First-principles data

[r²SCAN] CuZn(SO4)2 [P21/c]: separation of the two highest valence bands in the VBM spin channel = 0.04 eV
[r2SCAN+U] Na3Cd2FeO6 [C2/m]: separation of the two highest valence bands in the VBM spin channel = 0.00 eV
[r2SCAN+U] Na2Ni3Cl8 [R-3m]: separation of the two highest valence bands in the VBM spin channel = 0.00 eV
[r²SCAN] MnAlCm3S7 [P63]: separation of the two highest valence bands in the VBM spin channel = 0.00 eV
[r2SCAN+rVV10] C5H8Cl3MnNO [P21/c]: separation of the two highest valence bands in the VBM spin channel = 0.00 eV
[r²SCAN] RaReO4 [I41/a]: separation of the two highest valence bands in the VBM spin channel = 0.00 eV
[r²SCAN] Cu2Pt3O8 [P-1]: separation of the two highest valence bands in the VBM spin channel = 0.20 eV
[r2SCAN+rVV10] Cs4Y3NpS8 [R-3m]: separation of the two highest valence bands in the VBM spin channel = 0.03 eV